Formula; Space group; Method; E − E(P213) [meV/atom]
monoclinic PtAl; C2/m, monoclinic; PET-OMAD-S (machine-learned potential); 75.70